* ordered Hf0.5Ti0.5S0.25Se1.75 (P3m1), ε_biax = +2% in the (0001) plane, all other strains zero: r2SCAN+D3(BJ) lowest q = 0 optical phonon frequency ν_opt (minus sign if imaginary) 15.07 cm⁻¹
* O3PdTe (P21/m), (001)-plane biaxial strain: -1%: DD-r2SCANH calculated minimum direct energy gap 2.533 eV
* HfLiPtTl (F-43m): r2SCAN E_form -0.60 eV/atom
* Ta2Nb2AsN3 (Pmm2), +1.6% biaxial strain in the (001) plane: r2SCAN (remark: without LO-TO splitting) highest-frequency Γ mode without LO–TO splitting 542 cm⁻¹